r2SCAN-D4/SMD//B3LYP-D4 gives the aqueous cleavage of the B-N bond of B(OH)2-NHBH2 (a cluster model of boron nitride) by water (helped by H3PO4) (microsolvated by 3 extra waters, 1 mol/L etchant, associative route) (remark: this method missed its lab check) a ΔG‡(25 °C, largest rise from reactants or any earlier minimum) of 65.9 kJ mol⁻¹ and a log10 of the Eyring rate constant per bond (s⁻¹) at 25 °C and 1 M etchant of 1.2. r2SCAN+rVV10 predicts that the etch step (*N)2(*NH)ZrF + H2O(g) → (*N)2ZrF(OH)···*NH2 (H2O adding across the Zr-N back bond (to *NH); Zr in place of the reacting Si atom; the site also has a dative bond to *NH) on β-Si$_3$N$_4$(0001) slab capped with 6.0 NH$_2$/nm² and 6.0 NH/nm² (1.50 nm² supercell) (remark: not checked against measurements) has an energy change on adsorption of the intact reactant (negative if bound) of -0.81 eV and a product energy relative to the separated reactants of -1.14 eV. RPBE//r2SCAN+rVV10 predicts that the reaction O-H* + SiMe3(OEt) → O-SiMe3* + EtOH (first ligand exchange) on α-cristobalite SiO2(101) with 4.9 single silanols per nm² (1.63 nm² cell) (remark: r2SCAN+rVV10 missed its lab check on barriers) has an E$_a$ from the adsorbed state of 1.54 eV, an E$_{TS}$ − E(separated reactants) of 1.58 eV, an energy barrier of the reverse surface reaction, from adsorbed products of 1.81 eV and an overall reaction barrier, maximum energy rise from any state to a subsequent state, including product desorption of 1.58 eV. r2SCAN+rVV10 predicts that one Ar atom on free-standing monolayer 1H-WS2 with two S vacancies, one in each face and as close as they can be (at the penetration transition state) (remark: bonds of the sheet break open; new bonds form within the sheet; an electronic state is unsure) has a distance along the surface normal from the sheet mid-plane of 0.00 Å, an in-plane radial distance r from the defect center of 0.79 Å, a Bader charge q on the Ar atom of -0.12 e, a shortest guest–sheet Ar–W distance of 2.47 Å, an in-plane dilation Δr of the opening, as the mean displacement of the closest atoms away from the guest of 0.77 Å and a largest shift in position of a sheet atom of 1.62 Å.